Simulation summary

Sb2SeS3 (space group Cm) by r²SCAN+rVV10 (remark: doubtful: it includes the strain energy of another functional's geometry) => formation energy -0.3 eV/atom
CaMgZn2In (space group I-4m2), at the lattice parameters of CaMgZn2Al by rVV10 => calculated band gap 0.0 eV
CrB-type NbB (space group Cmcm), (001)-plane biaxial strain: -0.8% by SevenNet-0 (machine-learned potential) => lowest optical phonon at the zone centre (negative if imaginary) 134.6 cm⁻¹
Mo2Co3Ag (space group P-6m2), at the lattice parameters of Mo2Co3Ni by PBEsol (remark: doubtful: the cells may be in different spin or electronic states, so their differences needn't come from the stated change) => lowest optical phonon at the zone centre (negative if imaginary) 72.54 cm⁻¹